DFT results

| compound | symmetry | system | measured | method | remark | result |
|---|---|---|---|---|---|---|
| ordered In0.5Ga1.5O3 | No. 8 | uniaxial strain ∥ [100]: -1% | - | DFT (PBE) | doubtful | hole effective mass (harmonic mean over directions) 3.443 m0 |
| LaLuF6 | P2/m | - | - | SevenNet-l3i5 (machine-learned potential) | - | VRH shear modulus G 31.49 GPa; aggregate Young's modulus Y (VRH) 83.57 GPa; ν_VRH 0.327; longitudinal wave speed cL in a polycrystal 4.683 km/s; shear sound speed (polycrystalline) 2.373 km/s; Debye temperature (elastic) 315.1 K |
| Be2Mn | No. 194 | - | - | SCAN | - | electronic DOS in a window of about ±0.4 eV centered on the Fermi energy 0.613 states/eV per atom |
| C15 LaNi2 | Fd-3m | - | a = 7.34 Å (C15) | DFT (PBE) | - | length of lattice vector a 7.376 angstrom; density ρ 8.486 g/cc; mean nearest-neighbor separation 2.758 angstrom; minimum distance from Ni to its nearest neighbors 2.608 angstrom; maximum first-shell Ni–neighbour separation r_max 2.608 angstrom |